With hybrid DFT (HSE06), we obtain for the Mg_Si-Va_Si complex in 4H-SiC (space group P6_3mc) (remark: Mg_Si–v_Si(-2) can rearrange into a lower defect; Mg_Si–v_Si can rearrange into a lower defect; v_Si can rearrange into a lower defect) a binding energy (positive if they attract) (Mg_Si(-2) + v_Si(0) → Mg_Si–v_Si(-2)) of -0.18 eV.
With DFT (r2SCAN), we obtain for a neutral Va_Nb center in α-NbPd3 (Nb-rich limit) a formation energy of 2.56 eV.